Simulation summary

When an ordered monolayer of the thiol C7H8S (R-SH → RS* + ½ H2, R = benzyl) on clean Ir(111) (3.93 molecules per nm², 2 per cell) is calculated with optB88-vdW on rev-vdW-DF2 geometries (remark: not checked against measurements; noisy by about 0.05 eV), the Φ_bare is 5.78 eV.